First-principles data

With r2SCAN on r2SCAN+rVV10 geometries, we obtain for a C atom (in CH3; bonded to 3 H, and to 3 Cu of the surface; one of 2 alike) of the adsorbed product of the step AlMe* → Al* + Me* (earlier: AlMe3 monomer dissociates at its bond to Me, then the fragment gives Me to the face) on pristine copper (111) substrate (adsorbed at a surface density of 1.14 × 10¹⁴ per cm²) (remark: the product may have lower forms) a ground-state Bader charge of C of -0.45 e, a Bader charge on core-ionised C, counting the hole's positive charge of -1.20 e and a Bader electrons gained by the adsorbate upon core-hole creation (overestimates the charge transfer) of 0.68.